Calculated properties

compound  space group  method  result
monoclinic C11H15ClN4  No. 4  r²SCAN+SOC  SOC-induced valence-band spin splitting 3 meV; energy separation of the spin-split conduction bands 0.00 meV
monoclinic AgBi2S3Cl  No. 11  r²SCAN+SOC  SOC-induced valence-band spin splitting 0.00 meV; k-linear spin-splitting coefficient of the valence band 0.00 eV Å; energy separation of the spin-split conduction bands 0.00 meV; conduction band spin splitting parameter αc 0.00 eV Å
orthorhombic lanthanum aluminate (LaAlO3)  No. 63  r²SCAN+SOC  SOC-induced valence-band spin splitting 0.00 meV; k-linear spin-splitting coefficient of the valence band 0.00 eV Å; energy separation of the spin-split conduction bands 0.00 meV; conduction band spin splitting parameter αc 0.00 eV Å
monoclinic BiIn3S6  No. 11  r²SCAN+SOC  SOC-induced valence-band spin splitting 0.00 meV; k-linear spin-splitting coefficient of the valence band 0.00 eV Å; energy separation of the spin-split conduction bands 0.00 meV; conduction band spin splitting parameter αc 0.00 eV Å
monoclinic strontium metavanadate (SrV2O6)  No. 15  r²SCAN+SOC  SOC-induced valence-band spin splitting 0.00 meV; k-linear spin-splitting coefficient of the valence band 0.00 eV Å; energy separation of the spin-split conduction bands 0.00 meV; conduction band spin splitting parameter αc 0.00 eV Å
SrMg2Br6  P-31m  r²SCAN+SOC  SOC-induced valence-band spin splitting 0.00 meV; k-linear spin-splitting coefficient of the valence band 0.00 eV Å; energy separation of the spin-split conduction bands 0.00 meV; conduction band spin splitting parameter αc 0.00 eV Å
trigonal magnesium oxide (MgO)  No. 156  r²SCAN+SOC  SOC-induced valence-band spin splitting 0.00 meV; energy separation of the spin-split conduction bands 0.00 meV
monoclinic Ba2CuGaS4  No. 11  r²SCAN+SOC  SOC-induced valence-band spin splitting 0.00 meV; k-linear spin-splitting coefficient of the valence band 0.00 eV Å; energy separation of the spin-split conduction bands 0.00 meV; conduction band spin splitting parameter αc 0.00 eV Å
Zn2Te3O7(TeO3)  Pnma  r²SCAN+SOC  SOC-induced valence-band spin splitting 0.00 meV; k-linear spin-splitting coefficient of the valence band 0.00 eV Å; energy separation of the spin-split conduction bands 0.00 meV; conduction band spin splitting parameter αc 0.00 eV Å
monoclinic RbPb2P5O15  No. 7  r²SCAN+SOC  SOC-induced valence-band spin splitting 0.00 meV; energy separation of the spin-split conduction bands 11 meV; conduction band spin splitting parameter αc 0.18 eV Å
rhombohedral Ca2La4Ti5O18  No. 166  r²SCAN+SOC  SOC-induced valence-band spin splitting 0.00 meV; k-linear spin-splitting coefficient of the valence band 0.00 eV Å; energy separation of the spin-split conduction bands 0.00 meV; conduction band spin splitting parameter αc 0.00 eV Å
monoclinic C29H20CoN2O3P  No. 5  r²SCAN+SOC  SOC-induced valence-band spin splitting 2 meV; energy separation of the spin-split conduction bands 0.00 meV
monoclinic SrBiO(BO3)  No. 14  r²SCAN+SOC  SOC-induced valence-band spin splitting 0.00 meV; k-linear spin-splitting coefficient of the valence band 0.00 eV Å; energy separation of the spin-split conduction bands 0.00 meV; conduction band spin splitting parameter αc 0.00 eV Å
tetragonal Rb3Mg2H7  No. 139  r²SCAN+SOC  SOC-induced valence-band spin splitting 0.00 meV; k-linear spin-splitting coefficient of the valence band 0.00 eV Å; energy separation of the spin-split conduction bands 0.00 meV; conduction band spin splitting parameter αc 0.00 eV Å
monoclinic FrTl5F6  No. 12  r²SCAN+SOC  SOC-induced valence-band spin splitting 0.00 meV; k-linear spin-splitting coefficient of the valence band 0.00 eV Å; energy separation of the spin-split conduction bands 0.00 meV; conduction band spin splitting parameter αc 0.00 eV Å
orthorhombic arsenic triselenide (As2Se3)  No. 62  r²SCAN+SOC  SOC-induced valence-band spin splitting 0.00 meV; k-linear spin-splitting coefficient of the valence band 0.00 eV Å; energy separation of the spin-split conduction bands 0.00 meV; conduction band spin splitting parameter αc 0.00 eV Å
trigonal K2AgRhCl6  No. 164  r²SCAN+SOC  SOC-induced valence-band spin splitting 0.00 meV; k-linear spin-splitting coefficient of the valence band 0.00 eV Å; energy separation of the spin-split conduction bands 0.00 meV; conduction band spin splitting parameter αc 0.00 eV Å
ZnBeSe2  Pmn21  r²SCAN+SOC  SOC-induced valence-band spin splitting 0.00 meV; k-linear spin-splitting coefficient of the valence band 0.11 eV Å; energy separation of the spin-split conduction bands 0.00 meV
monoclinic SnSi2Te6  No. 15  r²SCAN+SOC  SOC-induced valence-band spin splitting 0.00 meV; k-linear spin-splitting coefficient of the valence band 0.00 eV Å; energy separation of the spin-split conduction bands 0.00 meV; conduction band spin splitting parameter αc 0.00 eV Å
arsenopyrite-type RuSbTe  -  r²SCAN+SOC  SOC-induced valence-band spin splitting 0.00 meV; k-linear spin-splitting coefficient of the valence band 0.00 eV Å; energy separation of the spin-split conduction bands 0.00 meV; conduction band spin splitting parameter αc 0.00 eV Å
triclinic BaBr4  No. 2  r²SCAN+SOC  SOC-induced valence-band spin splitting 0.00 meV; k-linear spin-splitting coefficient of the valence band 0.00 eV Å; energy separation of the spin-split conduction bands 0.00 meV; conduction band spin splitting parameter αc 0.00 eV Å
monoclinic C3H7N11O2  No. 9  r²SCAN+SOC  SOC-induced valence-band spin splitting 0.00 meV; energy separation of the spin-split conduction bands 0.00 meV
In2Te2S  I41md  r²SCAN+SOC  SOC-induced valence-band spin splitting 0.00 meV; k-linear spin-splitting coefficient of the valence band 0.07 eV Å; energy separation of the spin-split conduction bands 18 meV; conduction band spin splitting parameter αc 0.53 eV Å
monoclinic Ge(BF4)2  No. 5  r²SCAN+SOC  SOC-induced valence-band spin splitting 5 meV; energy separation of the spin-split conduction bands 0.00 meV
hexagonal Ba7H12At2  No. 174  r²SCAN+SOC  SOC-induced valence-band spin splitting 0.00 meV; energy separation of the spin-split conduction bands 1 meV
monoclinic C10H8Cl2N2O2  No. 9  r²SCAN+SOC  SOC-induced valence-band spin splitting 0.00 meV; energy separation of the spin-split conduction bands 0.00 meV
schaurteite (Ca3Ge(SO4)2(OH)6·3H2O)  -  r²SCAN+SOC  SOC-induced valence-band spin splitting 0.00 meV; k-linear spin-splitting coefficient of the valence band 0.00 eV Å; energy separation of the spin-split conduction bands 0.00 meV; conduction band spin splitting parameter αc 0.00 eV Å
monoclinic Tl2HgF8  No. 12  r²SCAN+SOC  SOC-induced valence-band spin splitting 0.00 meV; k-linear spin-splitting coefficient of the valence band 0.00 eV Å; energy separation of the spin-split conduction bands 0.00 meV; conduction band spin splitting parameter αc 0.00 eV Å
monoclinic In3HfF9  No. 9  r²SCAN+SOC  SOC-induced valence-band spin splitting 3 meV; k-linear spin-splitting coefficient of the valence band 0.08 eV Å; energy separation of the spin-split conduction bands 12 meV
monoclinic HgC4N3H5Cl2  No. 11  r²SCAN+SOC  SOC-induced valence-band spin splitting 0.00 meV; k-linear spin-splitting coefficient of the valence band 0.00 eV Å; energy separation of the spin-split conduction bands 0.00 meV; conduction band spin splitting parameter αc 0.00 eV Å
KCd(NO2)3  R3  r²SCAN+SOC  SOC-induced valence-band spin splitting 0.00 meV; energy separation of the spin-split conduction bands 1 meV
orthorhombic ordered KBr0.25Cl0.75  No. 65  r²SCAN+SOC  SOC-induced valence-band spin splitting 0.00 meV; k-linear spin-splitting coefficient of the valence band 0.00 eV Å; energy separation of the spin-split conduction bands 0.00 meV; conduction band spin splitting parameter αc 0.00 eV Å